Ag1 Cu2 Mg1 (P4/mmm, tetragonal), in the MgRhCu2 lattice / HISS / mean density of states in a window of roughly ±0.2 eV centred on EF: 0.216 states/eV per atom / average vF: 13.32 10⁵ m/s
Pt2 Sc1 Zn1 (P4/mmm, tetragonal) / HSE06 / mean density of states in a window of roughly ±0.2 eV centred on EF: 0.209 states/eV per atom / average vF: 9.695 10⁵ m/s / Voigt–Reuss–Hill shear modulus: 56.01 GPa / Young's modulus (Voigt–Reuss–Hill average): 150.7 GPa / C11: 199.1 GPa / C12: 168.1 GPa
Ni6SiSb (P4/mmm) / vdW-DF-C09 / mean density of states in a window of roughly ±0.2 eV centred on EF: 0.547 states/eV per atom
RhSn2 (I4/mcm) / optB88-vdW / mean density of states in a window of roughly ±0.2 eV centred on EF: 0.397 states/eV per atom